r2SCAN+rVV10 gives a T-phase (P42/nmc) HfO2 (100) film with 8 layers of metal ions and vacuum on both sides (indexing cell: 3.6 × 3.6 × 5.2 Å, adsorbates: none) (remark: not checked against measurements; the film left that phase as it relaxed, and what it became depends on the search) a ⟨dM–O⟩ for surface μ_3-O of 2.14 Å and an average Bader charge of 3-fold coordinated surface O of -1.31 e.

r2SCAN+rVV10 gives a cubic-derived (Fm-3m) ZrO2 (111) film with 5 layers of metal ions and vacuum on both sides (pristine surface, fixed symmetry) (remark: not checked against measurements; keeps its phase only while its symmetry is held) a ⟨dM–O⟩ for surface μ_3-O of 2.22 Å, an average Bader charge of 3-fold coordinated surface O of -1.35 e, a ⟨dM–O⟩ for surface μ_4-O of 2.19 Å and an average Bader charge of 4-fold coordinated surface O of -1.35 e.

r2SCAN+rVV10 predicts that an isolated slab with 5 metal-atom layers built from bulk P21/c Hf0.5Zr0.5O2 in the (111) orientation (3 NH3 adsorbed on each side of the slab per 49 Å² cell, alternating Hf and Zr cation planes) (remark: not checked against measurements; sensitive to the arrangement of H) has an average metal–oxygen bond distance for O bonded to 3 cations on the side with the higher vacuum level of 2.13 Å, an average Bader charge of O bonded to 3 cations at the surface with the higher vacuum level of -1.32 e, an average metal–oxygen bond distance for O bonded to 4 cations on the side with the higher vacuum level of 2.20 Å, an average Bader charge of O bonded to 4 cations at the surface with the higher vacuum level of -1.35 e, a ⟨d(OH–cation)⟩ for OH shared by 2 cations (higher-vacuum-level surface) of 2.17 Å and an average Bader charge of OH bonded to 2 cations on the surface with the higher vacuum level of -0.72 e.